Simulation summary

Crystal; Space group; Method; Formation energy [eV/atom]
Cs3Ta2As4O12I; R-3; DFT (r2SCAN); -2.02
monoclinic Ag6Al5Si6BO24; P2; hybrid DFT (HSE06); -2.34
LaBe2PN4; P3121; DFT (r2SCAN); -1.20
CaYThSb3; Imm2; DFT (r2SCAN); -1.27